Calculated properties

Compound & Case & Method & Remark & Result \\
\hline
amorphous In-Ga-Zn oxide (In:Ga:Zn = 3:1:1) & O atom (bonded to 2 In and 1 Ga; 2.45 Å from the defect) at an O vacancy with one H 2.2 Å away (charge -1; as H on metal; the missing O was bonded to 2 In and 1 Zn; the metals nearest to the vacant site are In at 1.6 Å, Zn at 1.7 Å, In at 2.4 Å, Ga at 3.3 Å and In at 3.5 Å) & LAK on r2SCAN geometries & such values missed their lab check; a learned potential made the glass; it may ionize in a larger cell; metals trap two of the electrons, and in HSE06 such forms are almost never as stable as charge +1 & quadrupole coupling C_Q of ¹⁷O 5.00 MHz \\
amorphous In-Ga oxide (In:Ga = 1:2) & O atom (bonded to 1 In and 2 Ga; 3.92 Å from the defect) at interstitial H (charge +1; as a hydroxyl; nearest metals Ga at 2.4 Å, In at 2.8 Å, Ga at 2.8 Å, In at 3.0 Å and Ga at 3.1 Å) & r2SCAN & such values missed their lab check; a learned potential made the glass & quadrupole coupling C_Q of ¹⁷O 4.68 MHz; field-gradient asymmetry η 0.21 \\
amorphous ternary oxide containing indium and zinc in a mole ratio of 1 to 3 & O atom (bonded to 2 In and 2 Zn; to 2 In and 1 Zn without the defect; 3.36 Å from the defect) at interstitial H (charge +1; as a hydroxyl; nearest metals Zn at 2.4 Å, Zn at 2.4 Å, Zn at 2.5 Å, Zn at 2.5 Å and In at 3.0 Å) & LAK on r2SCAN geometries & such values missed their lab check; a learned potential made the glass; includes a lasting rearrangement of the glass & quadrupole coupling C_Q of ¹⁷O -3.34 MHz \\
amorphous multicomponent oxide with In, Ga and Zn cations in a mole ratio of 2:1:2 & O atom (bonded to 2 In and 1 Zn; 2.71 Å from the defect) at an O vacancy (charge 0; the missing O was bonded to 3 In and 1 Zn; nearest metals In at 1.7 Å, Zn at 1.8 Å, In at 2.1 Å, In at 2.6 Å and Zn at 3.5 Å) & HSE06 on r2SCAN geometries & such values missed their lab check; a learned potential made the glass & quadrupole coupling C_Q of ¹⁷O 6.02 MHz \\
amorphous ternary oxide containing indium and gallium in a mole ratio of 2 to 1 & O atom (bonded to 1 In and 3 Ga at 1.95 to 2.34 Å), no defects, quench #3 & HSE06 on r2SCAN geometries & such values missed their lab check; a learned potential made the glass; the sign means little, as η is near 1 & quadrupole coupling C_Q of ¹⁷O -2.32 MHz \\
amorphous multicomponent oxide with In, Ga and Zn cations in a mole ratio of 1:4:1 & O atom (bonded to 3 Ga at 1.85 to 1.98 Å), no defects, quench #3 & HSE06 on r2SCAN geometries & such values missed their lab check; a learned potential made the glass & quadrupole coupling C_Q of ¹⁷O 5.08 MHz \\
amorphous multicomponent oxide with In, Ga and Zn cations in a mole ratio of 1:2:1 & O atom (bonded to 1 In and 2 Ga; to 3 Ga without the defect; 3.01 Å from the defect) at an O vacancy holding one H (charge +1; as H on metal; the missing O was bonded to 1 In and 2 Ga; nearest metals Ga at 1.8 Å, Ga at 2.2 Å, In at 3.3 Å, In at 3.4 Å and Ga at 3.5 Å) & LAK on r2SCAN geometries & such values missed their lab check; a learned potential made the glass & quadrupole coupling C_Q of ¹⁷O 3.57 MHz \\
amorphous multicomponent oxide with In, Ga and Zn cations in a mole ratio of 1:1:4 & O atom (bonded to 1 Ga and 2 Zn; 3.68 Å from the defect) at an O vacancy with one H 2.9 Å away (charge -1; as H on metal; the missing O was bonded to 4 Zn; the metals nearest to the vacant site are Zn at 1.1 Å, Zn at 1.6 Å, Zn at 2.2 Å, Zn at 3.2 Å and Zn at 3.3 Å) & HSE06 on r2SCAN geometries & such values missed their lab check; a learned potential made the glass; metals trap two of the electrons, and in HSE06 such forms are almost never as stable as charge +1; includes a lasting rearrangement of the glass & quadrupole coupling C_Q of ¹⁷O 5.24 MHz \\
amorphous multicomponent oxide with In, Ga and Zn cations in a mole ratio of 5:1:6 & O atom (bonded to 3 In and 1 Ga; 3.90 Å from the defect) at an O vacancy with one H 2.4 Å away (charge -1; as H on metal; the missing O was bonded to 1 In and 2 Zn; the metals nearest to the vacant site are Zn at 1.5 Å, Zn at 1.6 Å, In at 2.4 Å, Zn at 2.8 Å and Zn at 2.9 Å) & HSE06 on r2SCAN geometries & such values missed their lab check; a learned potential made the glass; it may ionize in a larger cell; metals trap two of the electrons, and in HSE06 such forms are almost never as stable as charge +1; the sign means little, as η is near 1 & quadrupole coupling C_Q of ¹⁷O 2.31 MHz \\
amorphous In-Ga-Zn oxide (In:Ga:Zn = 2:3:1) & O atom (bonded to 2 In and 1 Zn at 1.97 to 2.11 Å), defect-free, quenched sample 7 & r2SCAN & such values missed their lab check; a learned potential made the glass & quadrupole coupling C_Q of ¹⁷O 3.71 MHz; field-gradient asymmetry η 0.76 \\
amorphous In-Ga oxide (In:Ga = 1:1) & O atom (bonded to 3 Ga at 1.88 to 1.94 Å), defect-free, quenched sample 5 & HSE06 on r2SCAN geometries & such values missed their lab check; a learned potential made the glass & quadrupole coupling C_Q of ¹⁷O 4.83 MHz \\
amorphous In-Ga-Zn oxide (In:Ga:Zn = 1:3:6) & O atom (bonded to 1 In, 1 Ga and 2 Zn at 1.83 to 2.53 Å), defect-free, quenched sample 5 & HSE06 on r2SCAN geometries & such values missed their lab check; a learned potential made the glass & quadrupole coupling C_Q of ¹⁷O 5.06 MHz \\
amorphous ternary oxide containing gallium and zinc in a mole ratio of 5 to 1 & O atom (bonded to 2 Ga and 1 Zn; 2.78 Å from the defect) at an O vacancy with one H 2.2 Å away (charge -1; as H on metal; the missing O was bonded to 2 Ga and 1 Zn; the metals nearest to the vacant site are Ga at 1.4 Å, Ga at 1.6 Å, Zn at 2.4 Å, Ga at 2.7 Å and Zn at 3.1 Å) & LAK on r2SCAN geometries & such values missed their lab check; a learned potential made the glass; metals trap two of the electrons & quadrupole coupling C_Q of ¹⁷O 5.50 MHz \\
amorphous In-Ga-Zn oxide (In:Ga:Zn = 4:1:1) & O atom (bonded to 2 In and 2 Ga; 3.96 Å from the defect) at an O vacancy holding two H (charge 0; as two H on metals; the missing O was bonded to 3 In and 1 Zn; nearest metals In at 2.2 Å, Zn at 2.2 Å, In at 2.3 Å, In at 2.5 Å and Ga at 3.2 Å) & r2SCAN & such values missed their lab check; a learned potential made the glass; the sign means little, as η is near 1 & quadrupole coupling C_Q of ¹⁷O -3.54 MHz; field-gradient asymmetry η 0.96 \\
amorphous In2O3 & O atom (bonded to 4 In at 2.12 to 2.22 Å), no defects, quench #6 & r2SCAN & such values missed their lab check; a learned potential made the glass; the sign means little, as η is near 1 & quadrupole coupling C_Q of ¹⁷O -1.08 MHz; field-gradient asymmetry η 0.94 \\
amorphous Ga-Zn oxide (Ga:Zn = 2:1) & O atom (bonded to 1 Ga and 2 Zn; 2.85 Å from the defect) at an O vacancy (charge 0; the missing O was bonded to 3 Ga; nearest metals Ga at 1.4 Å, Ga at 1.5 Å, Ga at 2.8 Å, Ga at 3.4 Å and Ga at 3.6 Å) & HSE06 on r2SCAN geometries & such values missed their lab check; a learned potential made the glass; includes a lasting rearrangement of the glass; the sign means little, as η is near 1 & quadrupole coupling C_Q of ¹⁷O -3.93 MHz \\
amorphous In-Zn oxide (In:Zn = 1:2) & O atom (bonded to 2 In and 2 Zn; 3.92 Å from the defect) at interstitial H (charge +1; as a hydroxyl; nearest metals Zn at 2.2 Å, Zn at 2.5 Å, In at 2.6 Å, In at 2.6 Å and In at 2.8 Å) & r2SCAN & such values missed their lab check; a learned potential made the glass & quadrupole coupling C_Q of ¹⁷O 2.03 MHz; field-gradient asymmetry η 0.86 \\
amorphous ternary oxide containing indium and zinc in a mole ratio of 2 to 1 & O atom (bonded to 1 In and 3 Zn; 2.81 Å from the defect) at an O vacancy holding two H (charge +2; as one H on metal and a hydroxyl; the missing O was bonded to 1 In and 2 Zn; nearest metals Zn at 1.7 Å, In at 2.1 Å, Zn at 2.5 Å, In at 3.4 Å and In at 3.5 Å) & LAK on r2SCAN geometries & such values missed their lab check; a learned potential made the glass & quadrupole coupling C_Q of ¹⁷O 3.43 MHz \\
amorphous ternary oxide containing indium and gallium in a mole ratio of 3 to 1 & O atom (bonded to 3 In at 2.06 to 2.11 Å), no defects, quench #6 & r2SCAN & such values missed their lab check; a learned potential made the glass & quadrupole coupling C_Q of ¹⁷O 4.61 MHz; field-gradient asymmetry η 0.49 \\
amorphous InGaZnO4 generated with a cooling rate of 3 K/ps & O atom (neighbours Ga at 1.85 Å (which has 4 O), Zn at 1.90 Å (3 O), In at 2.15 Å (5 O); 2.75 Å from the defect) at an O vacancy holding one H (charge +1; as H on metal; the missing O was bonded to 1 In, 1 Ga and 1 Zn; nearest metals Ga at 1.9 Å, Zn at 1.9 Å, In at 2.2 Å, Ga at 3.5 Å and Ga at 3.5 Å) & HSE06 on r2SCAN geometries & such values missed their lab check; a learned potential made the glass & quadrupole coupling C_Q of ¹⁷O 5.50 MHz; field-gradient asymmetry η 0.33 \\
amorphous In-Ga-Zn oxide (In:Ga:Zn = 10:1:1) & O atom (bonded to 2 In and 1 Ga; 3.08 Å from the defect) at an O vacancy with one H 2.7 Å away (charge -1; as H on metal; the missing O was bonded to 3 In; the metals nearest to the vacant site are Ga at 1.6 Å, In at 2.1 Å, In at 2.1 Å, In at 2.2 Å and In at 3.9 Å) & r2SCAN & such values missed their lab check; a learned potential made the glass; it may ionize in a larger cell; metals trap two of the electrons, and in HSE06 such forms are almost never as stable as charge +1 & quadrupole coupling C_Q of ¹⁷O 5.45 MHz; field-gradient asymmetry η 0.64 \\
amorphous In-Zn oxide (In:Zn = 5:1) & O atom (bonded to 3 In; 3.91 Å from the defect) at interstitial H (charge -1; as H on metal; nearest metals In at 1.8 Å, In at 2.2 Å, In at 2.8 Å, In at 3.0 Å and In at 3.3 Å) & HSE06 on r2SCAN geometries & such values missed their lab check; a learned potential made the glass; the structure isn't a minimum in HSE06; usually not the lowest form at this charge & quadrupole coupling C_Q of ¹⁷O 5.15 MHz \\
amorphous multicomponent oxide with In, Ga and Zn cations in a mole ratio of 1:1:2 & O atom (bonded to 1 In, 1 Ga and 1 Zn at 1.88 to 2.14 Å), no defects, quench #8 & r2SCAN & such values missed their lab check; a learned potential made the glass & quadrupole coupling C_Q of ¹⁷O 3.45 MHz; field-gradient asymmetry η 0.73 \\
amorphous Ga-Zn oxide (Ga:Zn = 1:2) & O atom (bonded to 1 Ga and 3 Zn at 1.85 to 2.13 Å), defect-free, quenched sample 4 & r2SCAN & such values missed their lab check; a learned potential made the glass & quadrupole coupling C_Q of ¹⁷O -2.27 MHz; field-gradient asymmetry η 0.82 \\
amorphous Ga2O3 & O atom (bonded to 3 Ga at 1.86 to 1.90 Å), no defects, quench #5 & r2SCAN & such values missed their lab check; a learned potential made the glass & quadrupole coupling C_Q of ¹⁷O 6.82 MHz; field-gradient asymmetry η 0.26 \\
amorphous multicomponent oxide with In, Ga and Zn cations in a mole ratio of 2:1:3 & O atom (bonded to 1 In, 1 Ga and 1 Zn at 1.84 to 2.18 Å), no defects, quench #7 & HSE06 on r2SCAN geometries & such values missed their lab check; a learned potential made the glass & quadrupole coupling C_Q of ¹⁷O -4.40 MHz \\
amorphous ternary oxide containing indium and zinc in a mole ratio of 1 to 5 & O atom (bonded to 4 Zn; 2.84 Å from the defect) at an O vacancy holding one H (charge +1; as H on metal; the missing O was bonded to 2 In and 1 Zn; nearest metals Zn at 2.0 Å, In at 2.1 Å, In at 2.5 Å, Zn at 2.8 Å and Zn at 3.2 Å) & LAK on r2SCAN geometries & such values missed their lab check; a learned potential made the glass & quadrupole coupling C_Q of ¹⁷O -2.01 MHz \\
amorphous ternary oxide containing indium and gallium in a mole ratio of 1 to 5 & O atom (bonded to 3 Ga; 2.78 Å from the defect) at an O vacancy holding one H (charge -1; as H on metal; the missing O was bonded to 3 Ga; nearest metals Ga at 1.8 Å, Ga at 1.8 Å, Ga at 2.0 Å, Ga at 3.3 Å and Ga at 3.6 Å) & HSE06 on r2SCAN geometries & such values missed their lab check; a learned potential made the glass; metals trap two of the electrons, and in HSE06 such forms are almost never as stable as charge +1 & quadrupole coupling C_Q of ¹⁷O 4.74 MHz \\
amorphous multicomponent oxide with In, Ga and Zn cations in a mole ratio of 3:2:1 & O atom (neighbours Ga at 1.93 Å (which has 4 O), In at 2.17 Å (5 O), In at 2.19 Å (5 O), In at 2.20 Å (5 O); 3.79 Å from the defect) at an O vacancy holding one H (charge +1; as H on metal; the missing O was bonded to 3 In; nearest metals In at 2.0 Å, In at 2.5 Å, In at 3.2 Å, In at 3.3 Å and Ga at 3.5 Å) & HSE06 on r2SCAN geometries & such values missed their lab check; a learned potential made the glass & quadrupole coupling C_Q of ¹⁷O -2.31 MHz; field-gradient asymmetry η 0.75 \\
amorphous ternary oxide containing indium and zinc in a mole ratio of 1 to 1 & O atom (bonded to 2 In and 2 Zn at 1.90 to 2.21 Å), no defects, quench #5 & r2SCAN & such values missed their lab check; a learned potential made the glass & quadrupole coupling C_Q of ¹⁷O -1.31 MHz; field-gradient asymmetry η 0.63 \\
amorphous ternary oxide containing gallium and zinc in a mole ratio of 1 to 5 & O atom (bonded to 2 Ga and 1 Zn at 1.82 to 2.05 Å), no defects, quench #4 & r2SCAN & such values missed their lab check; a learned potential made the glass & quadrupole coupling C_Q of ¹⁷O 5.30 MHz; field-gradient asymmetry η 0.57 \\